Computed values

## SiO$_2$ (amorphous), one Cl2 molecule, bottleneck of one cell, ring = 9 Si + 9 O, d(bottleneck center–nearest atom) = 2.17 Å in the unperturbed host, guest–host d$_{min}$ = 2.71 Å for Cl···O
transition-state theory on r²SCAN+rVV10 results
remark: not checked against measurements; a learned potential made the glass; uncertain by an order of magnitude or more; a real film may be far more permeable
log10 of the permeability in mol/(m s Pa) (that cell's, dilute gas, 200 °C): -29.7
log10 of the permeability in mol/(m s Pa) (that cell's, dilute gas, 400 °C): -25.7
log10 of the permeability in mol/(m s Pa) (that cell's, dilute gas, 900 °C): -21.4